In6S7 (P2_1/m, No. 11) / hybrid DFT (HSE06) / mobility of holes along the channel: 43.5 cm²/(V s) / rate at which polar phonons scatter the channel's holes: 128.3 per ps
2H-GeSi, carriers: holes, level: full, length: 16, thickness: 5, oxide: 1, gates: 2, supply: 0.7, off: -8 / PBEsol, with HSE06's band energies / mobility of holes along the channel: 5650 cm²/(V s)